## amorphous Ga2O3, O atom (bonded to 3 Ga; 2.98 Å from the defect) at an O vacancy (charge 0; the missing O was bonded to 3 Ga; nearest metals Ga at 1.3 Å, Ga at 1.7 Å, Ga at 2.4 Å, Ga at 3.3 Å and Ga at 3.7 Å)
HSE06 on r2SCAN geometries results
remark: such values missed their lab check; a learned potential made the glass
C_Q(¹⁷O): 6.21 MHz

## amorphous ternary oxide containing indium and gallium in a mole ratio of 2 to 1, O atom (bonded to 3 In at 2.08 to 2.11 Å), quenched, defect-free, sample ID 2
r²SCAN results
remark: such values missed their lab check; a learned potential made the glass
C_Q(¹⁷O): 4.20 MHz
quadrupolar asymmetry parameter η_Q: 0.45

## amorphous InGaZnO₄ (a-InGaZnO₄), O atom (bonded to 1 In, 1 Ga and 1 Zn; 3.21 Å from the defect) at interstitial H (charge +1; as a hydroxyl; nearest metals Zn at 2.4 Å, Zn at 2.5 Å, Zn at 2.6 Å, In at 2.7 Å and Zn at 2.9 Å)
r²SCAN results
remark: such values missed their lab check; a learned potential made the glass; includes a lasting rearrangement of the glass; the sign means little, as η is near 1
C_Q(¹⁷O): -2.70 MHz
quadrupolar asymmetry parameter η_Q: 0.92

## amorphous In-Ga-Zn oxide (In:Ga:Zn = 4:1:1), O atom (bonded to 3 In and 1 Zn; 3.91 Å from the defect) at an O vacancy holding one H (charge -1; as H on metal; the missing O was bonded to 2 In and 1 Ga; nearest metals In at 1.7 Å, In at 1.8 Å, In at 2.1 Å, In at 3.0 Å and In at 3.6 Å)
HSE06 on r2SCAN geometries results
remark: such values missed their lab check; a learned potential made the glass; it may ionize in a larger cell; metals trap two of the electrons, and in HSE06 such forms are almost never as stable as charge +1
C_Q(¹⁷O): 2.67 MHz

## a-In–Ga–Zn–O with cation ratio In:Ga:Zn = 1:2:1, O atom (bonded to 1 In, 1 Ga and 1 Zn; 3.50 Å from the defect) at interstitial H (charge -1; as a hydroxyl; nearest metals Zn at 2.5 Å, Zn at 2.5 Å, Zn at 2.5 Å, Ga at 3.2 Å and Ga at 3.2 Å)
r²SCAN results
remark: such values missed their lab check; a learned potential made the glass; metals trap two of the electrons, and in HSE06 such forms are almost never as stable as charge +1; includes a lasting rearrangement of the glass
C_Q(¹⁷O): 4.89 MHz
quadrupolar asymmetry parameter η_Q: 0.34

## a-In–Ga–Zn–O with cation ratio In:Ga:Zn = 4:2:3, O atom (bonded to 4 In; 2.49 Å from the defect) at an O vacancy holding one H (charge -1; as H on metal; the missing O was bonded to 3 In; nearest metals In at 1.4 Å, In at 2.1 Å, In at 2.3 Å, Zn at 2.9 Å and Zn at 3.3 Å)
r²SCAN results
remark: such values missed their lab check; a learned potential made the glass; it may ionize in a larger cell; metals trap two of the electrons, and in HSE06 such forms are almost never as stable as charge +1
C_Q(¹⁷O): 2.42 MHz
quadrupolar asymmetry parameter η_Q: 0.85

## amorphous ternary oxide containing indium and zinc in a mole ratio of 1 to 1, O atom (bonded to 3 In and 1 Zn at 1.90 to 2.38 Å), quenched, defect-free, sample ID 1
LAK on r2SCAN geometries results
remark: such values missed their lab check; a learned potential made the glass
C_Q(¹⁷O): 2.29 MHz

## a-In–Ga–Zn–O with cation ratio In:Ga:Zn = 1:3:2, O atom (neighbours Zn at 1.93 Å (which has 4 O), Ga at 2.03 Å (5 O), In at 2.16 Å (6 O); 3.89 Å from the defect) at an O vacancy holding one H (charge -1; as H on metal; the missing O was bonded to 1 In, 1 Ga and 1 Zn; nearest metals Zn at 1.8 Å, In at 2.3 Å, Ga at 2.8 Å, Zn at 3.2 Å and Ga at 3.5 Å)
LAK on r2SCAN geometries results
remark: such values missed their lab check; a learned potential made the glass; metals trap two of the electrons, and in HSE06 such forms are almost never as stable as charge +1; includes a lasting rearrangement of the glass; the sign means little, as η is near 1
C_Q(¹⁷O): 4.03 MHz
quadrupolar asymmetry parameter η_Q: 0.94

## a-In–Ga–Zn–O with cation ratio In:Ga:Zn = 1:1:2, O atom (bonded to 1 In, 1 Ga and 2 Zn; 3.93 Å from the defect) at interstitial H (charge +1; as a hydroxyl; nearest metals Zn at 2.5 Å, Zn at 2.6 Å, Zn at 2.6 Å, Zn at 2.9 Å and Zn at 3.0 Å)
LAK on r2SCAN geometries results
remark: such values missed their lab check; a learned potential made the glass; includes a lasting rearrangement of the glass
C_Q(¹⁷O): -2.43 MHz

## a-In–Ga–Zn–O with cation ratio In:Ga:Zn = 2:3:1, O atom (bonded to 2 In and 1 Ga; 3.68 Å from the defect) at an O vacancy (charge +2; the missing O was bonded to 1 In and 2 Ga; nearest metals In at 2.1 Å, Ga at 2.3 Å, Ga at 2.5 Å, Ga at 2.6 Å and Ga at 3.5 Å)
LAK on r2SCAN geometries results
remark: such values missed their lab check; a learned potential made the glass
C_Q(¹⁷O): 4.52 MHz

## a-In–Ga–Zn–O with cation ratio In:Ga:Zn = 5:1:6, O atom (bonded to 1 In, 1 Ga and 1 Zn; 3.91 Å from the defect) at an O vacancy (charge 0; the missing O was bonded to 2 In and 1 Ga; nearest metals Ga at 1.5 Å, In at 1.8 Å, Zn at 3.2 Å, In at 3.3 Å and Zn at 3.4 Å)
HSE06 on r2SCAN geometries results
remark: such values missed their lab check; a learned potential made the glass; includes a lasting rearrangement of the glass
C_Q(¹⁷O): -4.94 MHz

## amorphous In-Ga-Zn oxide (In:Ga:Zn = 2:1:1), O atom (bonded to 1 Ga and 2 Zn; to 1 Ga and 3 Zn without the defect; 3.53 Å from the defect) at interstitial H (charge -1; as a hydroxyl; nearest metals Ga at 2.3 Å, Ga at 2.4 Å, Zn at 2.6 Å, Zn at 2.6 Å and Zn at 2.6 Å)
LAK on r2SCAN geometries results
remark: such values missed their lab check; a learned potential made the glass; it may ionize in a larger cell; metals trap two of the electrons, and in HSE06 such forms are almost never as stable as charge +1
C_Q(¹⁷O): 4.30 MHz

## amorphous In-Ga oxide (In:Ga = 1:5), O atom (bonded to 2 In and 1 Ga; 3.40 Å from the defect) at an O vacancy holding one H (charge -1; as H on metal; the missing O was bonded to 1 In and 3 Ga; nearest metals Ga at 1.5 Å, Ga at 2.1 Å, Ga at 2.1 Å, In at 2.3 Å and In at 3.5 Å)
LAK on r2SCAN geometries results
remark: such values missed their lab check; a learned potential made the glass; metals trap two of the electrons, and in HSE06 such forms are almost never as stable as charge +1
C_Q(¹⁷O): 5.02 MHz

## a-In–Ga–Zn–O with cation ratio In:Ga:Zn = 5:1:3, O atom (bonded to 2 In and 2 Zn; 2.98 Å from the defect) at an O vacancy (charge 0; the missing O was bonded to 1 Ga and 2 Zn; nearest metals Ga at 1.6 Å, Zn at 1.7 Å, Zn at 1.8 Å, In at 3.0 Å and Ga at 3.4 Å)
r²SCAN results
remark: such values missed their lab check; a learned potential made the glass
C_Q(¹⁷O): 2.49 MHz
quadrupolar asymmetry parameter η_Q: 0.62

## a-In–Ga–Zn–O with cation ratio In:Ga:Zn = 2:2:1, O atom (bonded to 2 In and 2 Ga at 1.89 to 2.57 Å), quenched, defect-free, sample ID 2
HSE06 on r2SCAN geometries results
remark: such values missed their lab check; a learned potential made the glass
C_Q(¹⁷O): -3.09 MHz

## amorphous ternary oxide containing indium and zinc in a mole ratio of 1 to 3, O atom (bonded to 1 In and 3 Zn; 3.20 Å from the defect) at an O vacancy (charge 0; the missing O was bonded to 2 In and 2 Zn; nearest metals Zn at 1.6 Å, Zn at 1.8 Å, In at 1.9 Å, In at 2.8 Å and Zn at 2.9 Å)
HSE06 on r2SCAN geometries results
remark: such values missed their lab check; a learned potential made the glass
C_Q(¹⁷O): -2.17 MHz